Calculated properties

[r2SCAN+rVV10] La5Ge2P2 [Cmce, No. 64]: interband imaginary permittivity ε″ at 0.5 eV = 46, interband imaginary permittivity ε″ at 0.75 eV = 24, interband imaginary permittivity ε″ at 1 eV = 16, interband imaginary permittivity ε″ at 1.25 eV = 14, interband imaginary permittivity ε″ at 1.5 eV = 12, interband imaginary permittivity ε″ at 2 eV = 12
[r2SCAN meta-GGA] Y4GaN3 [P63/mmc]: yttrium 4d density of states at the Fermi energy per eV per yttrium atom = 0.31, gallium 4s density of states at the Fermi energy per eV per gallium atom = 0.032, gallium 4p density of states at the Fermi energy per eV per gallium atom = 0.38, nitrogen 2p density of states at the Fermi energy per eV per nitrogen atom = 0.024